Simulation summary

TlLi₂BiCl₆ in R-3 (at 2 GPa) was studied in SCAN0, where its calculated VBM–CBM gap equals 4.90 eV.